DFT results

Calculations on Mg₃Y₃PdCuGa (P-6, no. 174) with vdW-DF-cx yield a density of states within about 0.4 eV of the Fermi energy of 0.739 states/eV per atom.
Calculations on the (100) surface plane of KHBr₂ (I4/mcm, no. 140) (14.5 Å thick film) with DFT-HSE06 yield a calculated band gap Eg of 5.57 eV.
Calculations on the (010) surface plane of Cu₂GeO₃ (Cc, no. 9) (10.6 Å thick film) with vdW-DF2 yield an ionization potential of 6.21 eV.
Calculations on the (11-20) surface plane of KCaSbI₆ (P312, no. 149) (15.7 Å thick film) with AM05 yield a calculated band gap Eg of 2.08 eV.
With PET-MAD-S 1.6 (machine-learned potential), we obtain for W2Ir3RhAl2 (I4mm) a bulk modulus B of 230 GPa.
Calculations on B substituting for S in Bi3Te2S (P-3m1) (1 in 6) with DFT (LDA) (remark: doubtful) yield a substitution energy of 4.52 eV.
Calculations on a sheet of HfTeSe4 with DFT-PBEsol yield a conduction band minimum below the vacuum level of 4.53 eV.
With SOGGA, we obtain for the (110) surface of YScCu (I4mm) (7.0 Å film) a density of states within about 0.2 eV of the Fermi energy of 1.561 states/eV per atom.